DFT results

1. silver [#225], in shear on (111) along [1-10], other stresses relaxed: DFT (r2SCAN) length of the most stretched Ag–Ag bond at 0% shear strain 2.903 Å, length of the most stretched Ag–Ag bond at 1.4% shear strain 2.918 Å, length of the most stretched Ag–Ag bond at 3.5% shear strain 2.944 Å, length of the most stretched Ag–Ag bond at 7% shear strain 2.992 Å, length of the most stretched Ag–Ag bond at 10.5% shear strain 3.047 Å, length of the most stretched Ag–Ag bond at 12.2% shear strain 3.076 Å